First-principles data

transition-state theory on optB88-vdW//r²SCAN+rVV10 predicts that the reaction O-H* + Hf(OtBu)4 → O-Hf(OtBu)3* + tBuOH (Hf(OtBu)4 = tetrakis(tert-butoxo)hafnium) at a full inhibitor layer of (dimethylamino)trimethylsilane (bound by SiMe3(NMe2) + H* → SiC3H9* + C2H7N; 2.5 per nm²) on amorphous HfO2 surface with an OH density of 6.7 nm⁻² (1.19 nm² supercell, gas pressure 10 Pa) (remark: not checked against measurements; a surface atom is drawn up, over an unknown barrier; an unconfirmed saddle; crowded by its periodic images; one patch of a glass that a learned potential made; the top may be a constrained point on the way into the layer; with estimated vibrations) has a log10 of the surface reaction rate constant relative to the adsorbed state, k in s⁻¹, T = 250 °C of -2.2.